## Cs3Sn2PbBr9 in P-3m1
MACE-MPA-0 (machine-learned potential) results
mean atomic volume: 41.8 Å3/atom